Simulation summary

According to r2SCAN+rVV10, initially clean amorphous HfO2 with 7.5 O atoms per nm² each replaced by 2 F (simulation cell with a 1.20 nm² cross-section parallel to the surface) (remark: a rebuilt layer, which a real surface needn't reach; one patch of a glass that a learned potential made; the slab may be too thin) has an average Bader charge on added F atoms coordinated to 2 Hf of -0.75 e and a r(F-Hf), average bond length for added F atoms bonded to 2 Hf of 2.093 Å.
At the r2SCAN+rVV10 level, hydroxylated rutile SnO2(110), with 4.7 terminal OH and 4.7 bridging OH per nm², after adsorbing 3.1 HF per nm² (simulation cell with a 1.29 nm² cross-section parallel to the surface) (remark: sensitive to the slab's thickness) shows an average Bader charge on added F atoms coordinated to 1 Sn of -0.76 e and a r(F-Sn), average bond length for added F atoms bonded to 1 Sn of 1.973 Å.
At the r2SCAN+rVV10 level, SiO2(101) (α-cristobalite, 4.9 F/nm² termination + 4.9 adsorbed HF/nm²) (simulation cell with a 1.63 nm² cross-section parallel to the surface) (remark: a rebuilt layer, which a real surface needn't reach) shows an average Bader charge on added H atoms coordinated to 1 O of 0.64 e and a r(H-O), average bond length for added H atoms bonded to 1 O of 0.975 Å.
According to r2SCAN+rVV10, initially bare monoclinic ZrO2(-111), after adsorbing 1.5 HF per nm² (1.33 nm² cell) has an average Bader charge on added H atoms coordinated to 1 O of 0.59 e and a r(H-O), average bond length for added H atoms bonded to 1 O of 0.963 Å.